Calculations on TaNbCN (space group Pmm2) with r2SCAN+D3(BJ) yield a N(E) within ~0.4 eV of EF of 0.497 states/eV per atom.
Calculations on a nanosheet of TaNb3Se8 (tantalum niobium selenide) with DFT-PBEsol yield a N(E) within ~0.4 eV of EF of 0.673 states/eV per atom.